First-principles data

compound, space group, system, method, typical distance from Ti to the nearest Ti [Å], typical distance from Ti to the nearest Al [Å], typical distance from Al to the nearest Al [Å]
orthorhombic Al2Ti, "Cmmm, #65", "randomly distributed substitutional Ti on Al sites, Al-site fraction 9%, overall site fraction 6.2/100", DFT (PBEsol), 2.82, 2.73, 2.75